Calculated properties

methylated amorphous SiO2 with 2.8 Si-CH3/nm² and 1.4 OH/nm² (model of SiOCH), tricarbonyl(1,3-cyclohexadiene)ruthenium adsorbed on a full inhibitor layer of bis(dimethylamino)dimethylsilane (bound by SiMe2(NMe2)2 + H* → SiC4H12N* + C2H7N; 0.7 per nm²), surface cell area 1.45 nm² | ωB97M-V//r2SCAN+rVV10 (remark: not checked against measurements; one patch of a glass that a learned potential made; the slab may have a lower form) | energy change on adsorption of the intact molecule (negative if bound): -0.70 eV
p(2×2)-reconstructed Si(100) slab (initially adsorbate-free, tilted dimers) with F added at a surface density of 1.7 nm⁻², recoil ejection of SiF from the surface, recoil group: whole SiF, direction: outward normal, Si-Si bonds to surface: 3, depth of group's Si below highest atom: 1.51 Å, cell: 1.18 nm², temperature: 0 K | RPBE on r2SCAN geometries (remark: the same calculation in r2SCAN missed its lab check on differences between elements' cohesive energies) | energy to remove a neutral SiF fragment to infinity without any relaxation: 5.18 eV
one Li atom on a substrate-free InSe single layer with an isolated Se vacancy in the uppermost Se plane | RPBE on r2SCAN+rVV10 geometries (remark: the same calculation in r2SCAN+rVV10 missed its lab check) | E_ads at the most favorable site, referenced to the isolated atom, positive for binding: 2.08 eV | energy of the transition state for crossing the sheet, with the free atom as zero: -0.87 eV | energy relative to an adatom on the pristine sheet at its deepest site: -0.64 eV | transition-state energy for passing through the sheet, relative to an adatom on the pristine sheet: 0.56 eV
bixbyite In2O3, Cr(In) defect, charge 0, spin 3/2, on the In site with 6 O at a mean 2.18 Å, about S6 symmetry, nucleus: In with 6 O at 2.13 to 2.24 Å, 3.81 Å from the atom with the most spin, mean of 6 alike | PBEsol on HSE06 geometries | spin density integrated over the atom's Voronoi cell: 0.001 electrons
amorphous indium-zinc oxide (1:3 In:Zn), 12 O atoms (those within 4 Å of the defect) at interstitial H (charge -1; as H on metal; nearest metals Zn at 1.7 Å, In at 1.9 Å, Zn at 2.6 Å, Zn at 2.8 Å and Zn at 3.2 Å) | r2SCAN (remark: not checked against measurements; a learned potential made the glass; usually not the lowest form at this charge; without the cell's charged background, about 0.2 eV higher per unit of positive charge) | average initial-state O 1s core-level binding energy shift relative to the same atoms in the defect-free structure: -0.09 eV
Y_Hf + V_O complex at the (010)-plane 180° domain wall in Pca2₁ orthorhombic HfO2, for a complex in the +1 charge state at (0, 0, 0) and (0.25, -0.25, -0.25) of the nonpolar parent cell, one per 53 Å² of wall, 3-fold oxygen site, tetragonal distortion inverted, polar layers in registry, Pbca-like wall advancing as O moves through the cation plane | r2SCAN+rVV10 (remark: not checked against measurements; the defect partly reverses its neighbours; the defect changes its form as the wall passes; a layer can be half reversed, so the wall's places are only nominal; a lower path may be missing; uncorrected for its images' field, which can attract the wall) | migration barrier for the domain-wall step through the defect, easier direction: 1.065 eV | activation energy of the single wall step that crosses the defect, taken in the harder direction: 1.290 eV | overall barrier to wall passage through the defect, lower-barrier direction: 1.329 eV | overall energy barrier for the domain wall to pass the defect, harder direction: 1.434 eV
oxygen vacancy (V_O) in amorphous indium gallium zinc oxide with In:Ga:Zn = 4:1:1, averaged over the O sites of 3 In + 1 Zn type | r2SCAN (remark: a learned potential made the glass; not checked against measurements) | site energy relative to the O-site mean in charge state +2: 0.03 eV
LuSi [Cmcm], interstitial Cl | r2SCAN (remark: not checked against measurements) | formation energy relative to the most stable Cl site in the extreme Lu-rich limit, where a native defect has zero formation energy: 3.33 eV | formation energy relative to the most stable Cl site in the extreme Si-rich limit, where a native defect has zero formation energy: 0.81 eV | formation energy above that of the most favorable Cl site, for chemical potentials at the middle of their allowed range: 1.55 eV
the reaction CH3N(CH)CH* → CH3NCH* + CH* on Ir(111) | non-spin-polarized r2SCAN+rVV10//rev-vdW-DF2 (remark: the same calculation in rev-vdW-DF2 missed its lab check; these minima needn't be the lowest) | forward Eb with the local minimum just ahead of the TS on the path as initial state: 0.699 eV | reverse activation energy relative to the adjacent product-side local minimum: 1.309 eV
pristine molybdenum (110) substrate, intact adsorbed TaCl5, surface coverage 0.89 nm⁻² | r2SCAN on r2SCAN+rVV10 geometries (remark: at best metastable, as a reacted form is lower) | work function of the adsorbate-covered surface: 5.36 eV
the Σ17 (410)[001] symmetric tilt grain boundary in bcc Ta | PBEsol (remark: the same calculation in r2SCAN missed its lab check) | grain boundary energy per unit area: 1.487 J m⁻²
solid Fe(C6H5O)(C5H5) (C6H5O has SMILES [O-]C=C1C=CC=C1), molecular crystal, P212121, Z = 4 (primitive cell) | r2SCAN+rVV10//rev-vdW-DF2 (remark: the same calculation in rev-vdW-DF2 missed its lab check on differences between like compounds) | static sublimation energy without vibrational contributions: 105.2 kJ mol⁻¹ | enthalpy of sublimation at 298 K: 99.0 kJ mol⁻¹
gas-phase ion-pair dissociation e⁻ + MoO2FCl → MoOFCl⁺ + O⁻ + e⁻ | r2SCAN-D4//ωB97X-D3(BJ) (remark: not checked against measurements) | thermochemical threshold Eth(0 K): 14.18 eV
the gas-phase dissociation SiPh(OMe) → SiPh + OCH3 | r2SCAN-D4//ωB97X-D3(BJ) (remark: not checked against measurements) | BDE at 0 K: 4.42 eV
amorphous multicomponent oxide with In, Ga and Zn cations in a mole ratio of 1:2:1, O atom (bonded to 1 In and 2 Ga; 3.19 Å from the defect) at an O vacancy holding two H (charge +2; as one H on metal and a hydroxyl; the missing O was bonded to 1 In, 2 Ga and 1 Zn; nearest metals Zn at 1.8 Å, In at 2.0 Å, Ga at 2.4 Å, Ga at 2.8 Å and Ga at 3.2 Å) | HSE06 on r2SCAN geometries (remark: such values missed their lab check; a learned potential made the glass; includes a lasting rearrangement of the glass) | nuclear quadrupole coupling constant C_Q of ¹⁷O: 5.65 MHz
gas-phase dissociative ionization e⁻ + SnMe3(CF3) → SnMe2(CF3)⁺ + CH3 + 2 e⁻ | B2GP-PLYP-D3(BJ)//ωB97X-D3(BJ) (remark: not checked against measurements) | thermochemical threshold Eth(0 K): 10.08 eV
clean (0001) surface of ruthenium in comparison with amorphous TiO2 bearing 4.1 OH per square nanometer, initial uptake of tricarbonyl(trimethylenemethane)ruthenium after the inhibitor 3-hexyne (100 Pa; a layer with a one-molecule gap in each cell wherever it stays), precursor partial pressure 10 Pa | transition-state theory on optB88-vdW//r2SCAN+rVV10 (no better than guessing on published processes) (remark: r2SCAN+rVV10 missed its lab check on sticking probabilities; first steps on ideal surfaces, not a film's selectivity; one patch of a glass that a learned potential made; this approach missed its lab check on selectivity; uptake on Ru(0001) is rough; uptake on TiO2 is rough) | log10(R_Ru(0001)/R_TiO2) for uptake at 150 °C: -8.2 | log10(R_Ru(0001)/R_TiO2) for uptake at 250 °C: -6.5
appearance of Cl⁺ from gaseous CoCl(CO)3 under electron impact (co-products: Co(CO)3 + 2 e⁻) | r2SCAN-D4//ωB97X-D3(BJ) (remark: not checked against measurements; a ground state's spin is unsure) | thermochemical threshold Eth(0 K): 16.40 eV
interstitial hydrogen in amorphous indium gallium zinc oxide (In:Ga:Zn = 2:1:2), N = 161 atoms, sample 5 | HSE06 (remark: a learned potential made the glass; the activation energy is too high, to judge by measurements) | migration energy for long-range transport measured from the global-minimum site, charge state +1: 1.46 eV
TiBr4 adsorbed on hydroxylated α-Al2O3(0001), with 15.3 bridging OH per nm², coverage 0.73 per nm², intact | RPBE-D3//r2SCAN+rVV10 (remark: not checked against measurements) | adsorption energy, negative when adsorption is favourable: -1.31 eV
NiSi [Pnma], free-standing 0.84 nm thick (001) film, 12 atomic layers, both faces Si-terminated and cut 0.59 Å above the next Ni layer, with 5.9 Cl atoms/nm² adsorbed in an ordered layer on the top face, 300 K, current along [100] | r2SCAN (remark: not checked against measurements; for the clean film: a slightly lower magnetic state may exist) | G_bal/G_bal,clean along the same crystal direction: 0.822
gaseous C3F8, name: octafluoropropane | ωB97M-V//ωB97X-D3(BJ) | F 2p AO contribution to the ionized MO (vertical ionization): 66 % | C 2p AO contribution to the ionized MO (vertical ionization): 26 % | C 2s AO contribution to the ionized MO (vertical ionization): 4 % | root-mean-square radius of the orbital emptied on vertical ionisation: 1.8 Å
clean rhodium (111) surface, reaction N2H4 → NH2* + NH2* (dissociative adsorption), 0.99 nm² supercell | rev-vdW-DF2//r2SCAN+rVV10 (remark: r2SCAN+rVV10 missed its lab check on barriers; its electronic state is in doubt; r2SCAN+rVV10's magnetism here may be an artefact) | activation barrier relative to the adsorbed state: 0.39 eV | ΔETS with reactants at infinite separation as reference: -1.16 eV | Ea,rev: 1.65 eV
gas-phase reaction Mo(NEtMe)6 → Mo(NEtMe)5 + NEtMe | PBE0-D3(BJ) | d_reactant(Mo-N), leaving ligand: 2.039 Å | Wiberg-Mayer bond order to the leaving group (total): 0.84 | relaxed bond stiffness (inverse compliance) of the bond being cleaved: 232 N/m | net Bader charge on the leaving group in the reactant: -0.42 e | De to unrelaxed fragments: 236 kJ mol⁻¹